Crystal  System  Method  Remark  Result
In<sub>0.6875</sub>Al<sub>0.1875</sub>Ga<sub>0.125</sub>As/Hg<sub>0.4375</sub>Cd<sub>0.0625</sub>Mg<sub>0.5</sub>S<sub>0.8125</sub>Se<sub>0.125</sub>Te<sub>0.0625</sub> heterojunction, (110) orientation, at the in-plane lattice constant of InP  -  HSE06 + spin-orbit coupling  -  valence-band edge of In<sub>0.6875</sub>Al<sub>0.1875</sub>Ga<sub>0.125</sub>As above that of Hg<sub>0.4375</sub>Cd<sub>0.0625</sub>Mg<sub>0.5</sub>S<sub>0.8125</sub>Se<sub>0.125</sub>Te<sub>0.0625</sub> 1.075 eV; calculated band gap of In<sub>0.6875</sub>Al<sub>0.1875</sub>Ga<sub>0.125</sub>As 0.816 eV; calculated band gap of Hg<sub>0.4375</sub>Cd<sub>0.0625</sub>Mg<sub>0.5</sub>S<sub>0.8125</sub>Se<sub>0.125</sub>Te<sub>0.0625</sub> 1.750 eV
amorphous Zn0.7La0.3O0.84N0.21 on 4H-SiC  -  dielectric-dependent PBE0  a learned potential made the glass  calculated E<sub>g</sub> of the dielectric 3.027 eV
I-42d CdGeAs<sub>2</sub> (110)/I-42d AgInSe<sub>2</sub> (110) junction  -  r²SCAN+rVV10  not checked against measurements  valence-band edge of CdGeAs<sub>2</sub> above that of AgInSe<sub>2</sub> 0.36 eV; conduction-band edge of CdGeAs<sub>2</sub> above that of AgInSe<sub>2</sub> 0.13 eV
ScNi<sub>2</sub>Ga/InAlAs<sub>2</sub> (001) Schottky junction  -  r²SCAN with HSE06 band edges  this method failed its lab check  Schottky barrier to the conduction band 0.45 eV; Schottky barrier to the valence band 0.91 eV
V (110) on rhombohedral perovskite-structured LaAlO<sub>3</sub> (11−20)  -  r²SCAN+rVV10 with HSE06 band edges  -  Schottky barrier to the conduction band 1.21 eV
P-4m2 InGaAs<sub>2</sub> (100) [zincblende (110)]/Fd-3m MgRh<sub>2</sub>O<sub>4</sub> (110)  -  r²SCAN+rVV10  -  work of separation per unit area 2.15 J/m^2; shortest distance across the interface 1.85 Å; interface dipole potential step ΔV 0.36 eV
interface between largely disordered ReY and a-HfO<sub>2</sub>  -  r²SCAN  a learned potential made the glass; this method failed its lab check  WF_eff 3.390 eV
Se in place of Si at the interface of PtSi(001) on Si(001)  0.84×10¹⁴ per cm²  HSE06  the reference site may not be converged; an idealized interface; the same calculation in r2SCAN failed its lab check  segregation energy relative to bulk silicon -2.04 eV; interfacial segregation energy relative to bulk PtSi -2.72 eV; partitioning energy (bulk PtSi minus bulk Si) 0.68 eV
P4/nmm Ba<sub>2</sub>OTe (001)/Fddd Sc<sub>2</sub>S<sub>3</sub> (001) junction  -  r²SCAN+rVV10 with HSE06 band edges  -  valence-band edge of Ba<sub>2</sub>OTe above that of Sc<sub>2</sub>S<sub>3</sub> 0.51 eV; conduction-band edge of Ba<sub>2</sub>OTe above that of Sc<sub>2</sub>S<sub>3</sub> 1.00 eV
Cr (110) on fluorite-structured CaF<sub>2</sub> (111)  -  r²SCAN+rVV10  -  equilibrium interface separation d<sub>eq</sub> 1.83 Å
Pm-3m AuZn (110)/Fm-3m ScB<sub>12</sub> (110)  -  r²SCAN+rVV10  -  work of separation per unit area 2.62 J/m^2; shortest distance across the interface 2.20 Å; contact potential 1.03 eV
Pm-3m SrHg(110) on P6322 CaTa4O11(11-20)  -  r²SCAN+rVV10  this method failed a lab check: work of separation  work of separation per unit area 1.48 J/m^2
Zr<sub>2</sub>Si/AlGaN<sub>2</sub> (0001) Schottky junction  -  r²SCAN  -  energy per unit interface area -0.07 J/m^2
Ni (001) on Si<sub>3</sub>N<sub>4</sub> (0001) (β-silicon nitride type)  -  r²SCAN+rVV10  this method failed its lab check  interface separation energy 2.77 J/m^2; work of adhesion (capped at twice the metal surface energy) 2.77 J/m^2; contact angle 93 deg
a-Ti<sub>0.8</sub>Zr<sub>0.2</sub>O<sub>2</sub> deposited on GaN  -  r²SCAN with hybrid band edges  a learned potential made the glass; this method failed a lab check: barrier for electrons  electron injection barrier 0.762 eV
Zn_Ga at the NiAl(001)/GaAs(001) interface  1.56×10¹⁴ per cm²  HSE06  a nearly equal site gives another shift; a lone dopant may differ; an idealized interface; the same calculation in r2SCAN failed its lab check on Si and Ge  electron injection barrier at the contact 0.78 eV; p-type Schottky barrier height 0.57 eV